According to r²SCAN+rVV10, a 5-atom Bi cluster on hydroxylated monoclinic HfO2(-111), with 2.3 terminal OH and 2.3 bridging OH per nm² (lowest form found, unreacted with the surface) (remark: this method missed its lab check) has a −E_form per atom of the adsorbed cluster, relative to isolated adatoms (positive = stable) of 1.41 eV, an E_detach (one atom to an isolated adatom) of 0.94 eV, an energy released per atom on forming the adsorbed cluster from free gas-phase atoms (positive if exothermic) of 2.09 eV and a dissociation energy into adsorbed 3-atom and 2-atom clusters of 1.42 eV. According to PBEsol, a 2-atom In cluster on TiN(111) capped by 1 ML F occupying the N sites of the following layer (lowest-energy structure found, unreacted with the surface) (remark: the same calculation in r2SCAN+rVV10 missed its lab check; an idealized termination) has a −E_form per atom of the adsorbed cluster, relative to isolated adatoms (positive = stable) of 0.07 eV, an E_detach (one atom to an isolated adatom) of 0.15 eV and an energy released per atom on forming the adsorbed cluster from free gas-phase atoms (positive if exothermic) of 0.99 eV. At the r²SCAN+rVV10 level, 3-atom Re cluster on α-cristobalite SiO2(101) with 4.9 F per 100 Å² (lowest-energy structure found, unreacted with the surface) (remark: this method missed its lab check; rests on an intact structure that is metastable against reacting with the surface) shows a −E_form per atom of the adsorbed cluster, relative to isolated adatoms (positive = stable) of 2.33 eV, a formation energy per metal atom (reference: bulk metal) of 5.45 eV and an energy released per atom on forming the adsorbed cluster from free gas-phase atoms (positive if exothermic) of 2.51 eV. At the r²SCAN+rVV10 level, adsorbed Pd cluster of size n = 2 on Pt(111) (lowest-energy structure found, unreacted with the surface) (remark: this method missed its lab check; the program warned about an electronic state) shows a −E_form per atom of the adsorbed cluster, relative to isolated adatoms (positive = stable) of 0.07 eV, an E_detach (one atom to an isolated adatom) of 0.14 eV and an energy released per atom on forming the adsorbed cluster from free gas-phase atoms (positive if exothermic) of 3.85 eV. According to RPBE, a 2-atom Fe cluster on bare RuO2(110) (lowest form found, unreacted with the surface) (remark: the same calculation in r2SCAN+rVV10 missed its lab check; the slab's magnetism may be an artefact) has a −E_form per atom of the adsorbed cluster, relative to isolated adatoms (positive = stable) of -0.05 eV, an E_detach (one atom to an isolated adatom) of -0.10 eV, a formation energy per metal atom (reference: bulk metal) of 0.98 eV and an energy released per atom on forming the adsorbed cluster from free gas-phase atoms (positive if exothermic) of 3.29 eV.